Calculated properties

Compound & Space group & Case & Theory & Remark & VBM depth below vacuum [eV] \\
\hline
CoTeO3 & Pnma & (001) surface, 10.5 Å film & HISS & not the ground state & 7.1 \\
ordered CdS$_{0.75}$Te$_{0.25}$ (11$\bar{2}$0) surface & R3m & 4.2 Å film & r²SCAN & - & 6.0 \\
KMnF$_{3}$ (001) surface & P2$_{1}$/m & 8.8 Å film & HSE06 & not the ground state & 5.5 \\
P$_{2}$WO$_{8}$ & - & atomically thin sheet & HSE06 & - & 11.0 \\
perovskite CaHfS$_{3}$ (100) surface & - & 10.4 Å film & r²SCAN & - & 6.3 \\
BaTeI (010) surface & Immm & 9.7 Å film & PBEsol & - & 4.7 \\
ZrS$_{2}$Br$_{2}$ & - & atomically thin sheet & WC & - & 6.1 \\
BaMgF4 & Cmc21 & (010) surface, 14.6 Å film & HSE06 & - & 9.4 \\
BeHgZn3Te5 (100) & Imm2 & t_film = 6.4 Å & PBEsol & - & 4.9 \\
Cs2NaCrF6 & Fm-3m & (110) surface, 6.1 Å film & r²SCAN+rVV10 & - & 5.0 \\
AgAlTe2 & Pmn21 & (110) surface, 7.9 Å film & HSE06 & - & 6.0 \\
Sc2InAl2N5 & Imm2 & (010) surface, 8.8 Å film & optPBE-vdW & - & 4.4 \\
Na2MgSnSe4 & I-4 & (100) surface, 17.2 Å film & mTASK & - & 6.1 \\
RbGaP (010) surface & C2/m & 9.9 Å film & HSE06 & - & 2.5 \\
LaAuS$_{2}$ (001) surface & Pmma & 11.5 Å film & HISS & - & 5.2 \\
WMo$_{2}$Se$_{4}$Te$_{2}$ & - & Se-site Bi (Bi$_{\mathrm{Se}}$) (site 2 of 4) in a sheet, 1 in 12 & HSE12 & doubtful & 5.9 \\
Ra2PbTeO6 & Fm-3m & (110) surface, 12.3 Å film & r²SCAN+rVV10 & - & 5.2 \\
ordered In$_{0.5}$Ga$_{1.5}$NAs (010) surface & Cm & 9.0 Å film & r²SCAN+D3(BJ) & - & 4.7 \\
ScCuOS (11$\bar{2}$0) surface & R$\bar{3}$m & 3.6 Å film & LDA & - & 5.2 \\
SrCO$_{3}$ (010) surface & P2$_{1}$/m & 7.6 Å film & TPSS & - & 5.8 \\
CaSn$_{2}$Te$_{3}$ (10$\bar{1}$0) surface & P$\bar{3}$m1 & 15.4 Å film & r²SCAN+rVV10 & - & 5.0 \\
InAl2As3 & Pmn21 & (100) surface, 4.1 Å film & r²SCAN+D3(BJ)-ATM & - & 5.7 \\
K2BC3N3 & Fdd2 & (010) surface, 13.3 Å film & r²SCAN+rVV10 & - & 3.9 \\
LaCoN$_{3}$ (100) surface & P$\bar{1}$ & 8.1 Å film & BLYP & - & 2.4 \\